First-principles data

amorphous Si<sub>3</sub>N<sub>4</sub> surface with 4.3 NH<sub>2</sub> nm⁻² and 4.3 NH nm⁻², reaction Ru(tmm)(CO)3 → Ru(tmm)(CO)2* + CO (Ru(tmm)(CO)3 = tricarbonyl(trimethylenemethane)ruthenium) at a full inhibitor layer of acetylacetone (enol) (bound by Hacac + NH2* → C5H7O2* + NH3; 3.4 per nm²), surface cell area 1.16 nm², p = 10 Pa
functional: transition-state theory on rev-vdW-DF2//r2SCAN+rVV10
remark: not checked against measurements; from a constrained structure, not a true saddle; its edge-sharing tetrahedra may be unusually reactive; one patch of a glass that a learned potential made; the slab has a lower form; with estimated vibrations
log10 of the rate constant of the reaction from the adsorbed state in s⁻¹ (250 °C): -48.4